Computed values

Within r²SCAN, YPd2Au3 (space group Imm2) is found to have an interband contribution to ε_2 at 0.5 eV of 20, an interband contribution to ε_2 at 0.75 eV of 28, an interband contribution to ε_2 at 1 eV of 42, an interband contribution to ε_2 at 1.25 eV of 48, an interband contribution to ε_2 at 1.5 eV of 34 and an interband contribution to ε_2 at 2 eV of 23.